Calculated properties

Calculations on an O atom (bonded to 1 In, 1 Ga and 2 Zn; 3.53 Å from the defect) at an O vacancy holding one H (charge +1; as H on metal; the missing O was bonded to 1 In, 1 Ga and 1 Zn; nearest metals Ga at 2.0 Å, Zn at 2.0 Å, In at 2.5 Å, Zn at 3.2 Å and In at 3.4 Å) in InGaZnO4 in the amorphous phase with r2SCAN (remark: such values missed their lab check; a learned potential made the glass) yield a ¹⁷O NMR quadrupolar coupling parameter C_Q of -2.23 MHz and a quadrupole asymmetry parameter η of 0.37.